Calculated properties

rutile titanium dioxide (P4_2/mnm), point defect Sb_{Ti}, site fraction 1/8; PBE0 (remark: doubtful); total spin magnetic moment of the cell: 0.500 μ_B; maximum site-projected spin moment: 0.074 μ_B
tetragonal lanthanum dicarbide, point defect Ba_{La}, site fraction 1/8; r2SCAN; mean density of states in a window of roughly ±0.4 eV centred on EF: 0.294 states/eV per atom
ordered TiS0.25Se1.75 (Pm); r2SCAN; mean density of states in a window of roughly ±0.4 eV centred on EF: 0.259 states/eV per atom
PdAu, (11-20) thin film, approx. thickness: 7 Å, orientation: {110} (parent cubic basis), substitution: Ni for outermost Pd; PBE; magnetization M: 0.2 μ_B/atom
MnGe (P213), (001) surface, 9.5 Å film; r2SCAN; electron work function: 4.4 eV
LiCa2Mg (Fm-3m); PBE; atomic volume: 31 A^3/atom
FeNi4(100) surface (C2/m), 10.8-Å-thick slab; PBE; average nearest-neighbour interatomic distance: 2.447 Å; film thickness (nucleus to nucleus): 9.850 Å; separation of the closest pair of atoms: 2.411 Å
ordered PtGe0.5Si0.5, (100) thin film, ~7 Å thick ({110} of the parent tetragonal lattice), outermost Ge replaced by Zr; PBE; mean density of states in a window of roughly ±0.2 eV centred on EF: 0.406 states/eV per atom
Li2NbBiO6 (R3); HSE06@PBE (remark: doubtful); theoretical largest gap near EF: 2.786 eV
Mg5ZnO6(100) surface (C2/m), 6.4-Å-thick slab; PBEsol; theoretical band-gap energy: 2.9 eV
Al3PAs2 (Cc), (010) surface, 6.0 Å film; HSE06@PBE; theoretical band-gap energy: 0.9 eV
titanium aluminide(001) surface (C2/m), 17.3-Å-thick slab; LDA; electron work function: 3.9 eV